First-principles data

## RbHg(NO3)Cl2(0001) surface in No. 194
r2SCAN+rVV10 results
semilocal electron affinity: 2.71 eV
semilocal ionisation energy: 6.49 eV

## Al35GeAs18P18 in No. 6
r2SCANh results
formation energy: -0.7 eV per atom

## MnAu12Zn3 intermetallic in No. 187
r²SCAN results
bulk modulus: 145 GPa

## UCo6Ge6 in P6/mmm
r²SCAN results
calculated band gap: 0.0 eV

## V6MnGa intermetallic in No. 200
r²SCAN results
formation energy: -0.2 eV per atom

## titanium oxide Ti13O22 in No. 2
r²SCAN results
formation energy: -3.2 eV per atom

## LaGa2 intermetallic in No. 191
GGA-PBEsol results
bulk modulus: 75 GPa

## MgCuAl3 in Pmma
r2SCAN+rVV10 results
density: 3.41 g/cm³
energy above competing phases: 28 meV/atom
cohesive energy: 3.55 eV/atom
states at Fermi level: 0.25 per eV per atom

## DyNiGa2 intermetallic in No. 63
r²SCAN results
bulk modulus: 103 GPa

## Fe7Si4O16 in No. 2
r2SCAN+U results
remark: the magnetic order is undecided
largest atomic moment: 4.03 μB
magnetisation: 0.08 T
size of the spin polarisation at Fermi level: 100 %
lead of parallel spins over the best other order: -38 meV per magnetic atom

## yttrium germanide YGe64 in No. 215, (1 1 1) facet
r²SCAN results
surface energy: 1.0 J/m²

## zirconium copper germanide Zr2CuGe4 in No. 63
r2SCAN+rVV10 results
shear modulus: 84 GPa
Young's modulus: 207 GPa

## Pb6GeO8 in No. 216
r²SCAN results
shear modulus: 19 GPa
Young's modulus: 48 GPa

## MgPdAl in Imma, (103) surface
r²SCAN results
work function: 4.1 eV

## sodium lead nickel oxide Na2PbNiO4 in No. 10
r²SCAN results
formation energy: -1.4 eV per atom

## niobium vanadium carbide NbV5C3 in No. 12
r²SCAN results
volume: 12 Å³ per atom

## Y3Ni6Pb5 intermetallic in No. 71
r²SCAN results
density: 10.12 g/cm³
energy above competing phases: 81 meV/atom
cohesive energy: 4.15 eV/atom
states at Fermi level: 0.61 per eV per atom

## Sb16Te3 in No. 166
r2SCAN+rVV10 results
formation energy: 0.0 eV per atom

## Mg32Si15As in No. 229
r2SCANh results
formation energy: -0.2 eV per atom

## B20 PtAl in No. 198
LDA results
magnetic moment: 0.0 μB per atom

## alpha-PbO2-type GeO2
r2SCAN+rVV10 results
magnetic moment: 0.0 μB per atom

## double perovskite Ca2ZnWO6
r²SCAN results
magnetic moment: 0.0 μB per atom

## corundum-type Ga2O3
GGA-PBEsol results
formation energy: -1.9 eV per atom
experiment: Ga2O3 (β, monoclinic, C2/m): formation enthalpy = -1089.1 kJ/mol

## titanium mercury carbide Ti5Hg2C3 in No. 166
r²SCAN results
formation energy: -0.8 eV per atom